EAM (force field) predicts that dhcp Pd [P63/mmc] (remark: doubtful) has a relative energy vs. the I4/mmm polymorph of -24.29 meV atom⁻¹.